Computed values

When Mn2CoSn (No. 216) (ε_biax = +1% in the (111) plane) is calculated with AM05, the density of states within about 0.2 eV of the Fermi level is 1.272 states/eV per atom and the mean Fermi velocity is 2.167 10⁵ m/s.

We ran HSEsol on NiCuSb2 (No. 164) (ε_biax = +1% in the (11-20) plane) and found that its density of states within about 0.2 eV of the Fermi level is 0.270 states/eV per atom, its mean Fermi velocity is 9.601 10⁵ m/s, its energy relative to the unstrained cell is 1.927 meV/atom and its mean in-plane stress, positive in tension is 1.654 GPa.

When Pd2InAl (No. 225) is calculated with DFT (LDA), the density of states within about 0.2 eV of the Fermi level is 0.308 states/eV per atom and the energy relative to the P4/mmm structure is 64.78 meV/atom.

When ScHf3O2S2 (No. 156) (lattice fixed to that of ScHf3C2S2) is calculated with BEEF-vdW, the density of states within about 0.2 eV of the Fermi level is 0.771 states/eV per atom.

We ran DFT (LDA) on BaGeO (No. 166) (lattice fixed to that of BaGeF) and found that its density of states within about 0.2 eV of the Fermi level is 0.308 states/eV per atom.

We ran optB88-vdW on Mo2AlSb3 (No. 115) and found that its density of states within about 0.2 eV of the Fermi level is 0.718 states/eV per atom, its spin polarisation near the Fermi level is 35.34 % and its largest spin moment on one atom is 0.498 μB.

We ran vdW-DF3-opt2 on CaAgZn2Al (Imm2) (on the lattice of SrAgZn2Al) and found that its density of states within about 0.2 eV of the Fermi level is 0.512 states/eV per atom.

When HfTe2 (No. 186) (at 3 gigapascals) is calculated with r²SCAN+D3(BJ), the density of states within about 0.2 eV of the Fermi level is 0.247 states/eV per atom.